Simulation summary

At the r2SCAN meta-GGA level, La3FeInS7 in P6_3, #173 (at 300 kelvin) shows a lattice thermal conductivity of 0.85 W/(m K), an isotopically pure lattice thermal conductivity of 0.86 W/(m K), a lattice thermal conductivity in 100 nm grains of 0.72 W/(m K), a lattice thermal diffusivity of 0.52 mm²/s, an isochoric heat capacity of 1.63 MJ/(m³ K) and a heat capacity weighted anharmonic linewidth percent of frequency of 5.6.

According to r²SCAN+U+rVV10, TiBr2 in P-3m1 (at 300 K) has a lattice thermal conductivity (a) of 7.6 W/(m K), a lattice thermal conductivity (b) of 7.6 W/(m K) and a lattice thermal conductivity (c) of 1.1 W/(m K).

According to r²SCAN+U, NiNb2O6 in P321, #150 (at 600 kelvin) has a lattice thermal conductivity of 2.7 W/(m K), an isotopically pure lattice thermal conductivity of 2.7 W/(m K), a lattice thermal conductivity in 100 nm grains of 2.4 W/(m K), a lattice thermal diffusivity of 0.77 mm²/s, an isochoric heat capacity of 3.47 MJ/(m³ K) and a heat capacity weighted anharmonic linewidth percent of frequency of 6.7.

According to r²SCAN+rVV10, In2VTe4 in P-3m1, #164 (at 600 kelvin) has a lattice thermal conductivity of 2.6 W/(m K), an isotopically pure lattice thermal conductivity of 2.7 W/(m K), a lattice thermal conductivity in 100 nm grains of 1.8 W/(m K), a lattice thermal diffusivity of 2.1 mm²/s, an isochoric heat capacity of 1.25 MJ/(m³ K) and a heat capacity weighted anharmonic linewidth percent of frequency of 2.6.

According to r2SCAN meta-GGA, YScCF2 in P3m1, #156 (at 300 kelvin) has a lattice thermal conductivity of 4.8 W/(m K), an isotopically pure lattice thermal conductivity of 4.8 W/(m K), a lattice thermal conductivity in 100 nm grains of 3.8 W/(m K), a lattice thermal diffusivity of 1.9 mm²/s, an isochoric heat capacity of 2.60 MJ/(m³ K) and a heat capacity weighted anharmonic linewidth percent of frequency of 3.4.

At the r2SCAN meta-GGA level, Ba2Ag(BO3)2 in C2/m (at 600 K) shows a lattice thermal conductivity (a) of 0.96 W/(m K), a lattice thermal conductivity (b) of 2.1 W/(m K) and a lattice thermal conductivity (c) of 1.5 W/(m K).

According to r2SCAN meta-GGA, Ba2CuGaS4 in P2_1/m, #11 (at 300 kelvin) has a lattice thermal conductivity of 0.81 W/(m K), an isotopically pure lattice thermal conductivity of 0.81 W/(m K), a lattice thermal conductivity in 100 nm grains of 0.68 W/(m K), a lattice thermal diffusivity of 0.51 mm²/s, an isochoric heat capacity of 1.59 MJ/(m³ K) and a heat capacity weighted anharmonic linewidth percent of frequency of 6.9.

At the r²SCAN+rVV10 level, K2Hg3Ge2S8 in C2 (at 300 K) shows a lattice thermal conductivity of 0.82 W/(m K), an isotopically pure lattice thermal conductivity of 0.82 W/(m K), a lattice thermal conductivity in 100 nm grains of 0.65 W/(m K), a lattice thermal diffusivity of 0.55 mm²/s, an isochoric heat capacity of 1.48 MJ/(m³ K) and a heat capacity weighted anharmonic linewidth percent of frequency of 3.4.

According to r2SCAN meta-GGA, Ca3Zn2P4 in C2/m, #12 (at 600 kelvin) has a lattice thermal conductivity (a) of 1.7 W/(m K), a lattice thermal conductivity (b) of 2.4 W/(m K) and a lattice thermal conductivity (c) of 1.6 W/(m K).

According to r2SCAN meta-GGA, CuPdTeO6 in C2/c, #15 (at 300 kelvin) has a lattice thermal conductivity of 11 W/(m K), an isotopically pure lattice thermal conductivity of 11 W/(m K), a lattice thermal conductivity in 100 nm grains of 7.0 W/(m K), a lattice thermal diffusivity of 4.1 mm²/s, an isochoric heat capacity of 2.72 MJ/(m³ K) and a heat capacity weighted anharmonic linewidth percent of frequency of 0.93.

At the r2SCAN meta-GGA level, Ca5In2P6 in Pbam, #55 (at 300 kelvin) shows a lattice thermal conductivity (a) of 2.3 W/(m K), a lattice thermal conductivity (b) of 2.1 W/(m K) and a lattice thermal conductivity (c) of 4.2 W/(m K).

According to r²SCAN+rVV10, Ga2Te5 in Cmc2_1, #36 (at 600 kelvin) has a lattice thermal conductivity of 1.2 W/(m K), an isotopically pure lattice thermal conductivity of 1.3 W/(m K), a lattice thermal conductivity in 100 nm grains of 1.0 W/(m K), a lattice thermal diffusivity of 0.98 mm²/s, an isochoric heat capacity of 1.27 MJ/(m³ K) and a heat capacity weighted anharmonic linewidth percent of frequency of 3.6.

At the r2SCAN meta-GGA level, BiZn2ScO6 in R3, #146 (at 300 kelvin) shows a lattice thermal conductivity of 3.5 W/(m K), an isotopically pure lattice thermal conductivity of 3.5 W/(m K), a lattice thermal conductivity in 100 nm grains of 2.3 W/(m K), a lattice thermal diffusivity of 1.2 mm²/s, an isochoric heat capacity of 2.84 MJ/(m³ K) and a heat capacity weighted anharmonic linewidth percent of frequency of 3.3.

According to r²SCAN+U, V2MoF8 in C2/m, #12 (at 600 kelvin) has a lattice thermal conductivity (a) of 2.7 W/(m K), a lattice thermal conductivity (b) of 3.6 W/(m K) and a lattice thermal conductivity (c) of 2.4 W/(m K).

According to r²SCAN+rVV10, α-GeS (at 600 kelvin) has a lattice thermal conductivity (a) of 0.97 W/(m K), a lattice thermal conductivity (b) of 5.2 W/(m K) and a lattice thermal conductivity (c) of 2.0 W/(m K).

According to r2SCAN meta-GGA, CaMg2ZnF8 in Cmmm (at 300 K) has a lattice thermal conductivity (a) of 6.5 W/(m K), a lattice thermal conductivity (b) of 4.8 W/(m K) and a lattice thermal conductivity (c) of 7.7 W/(m K).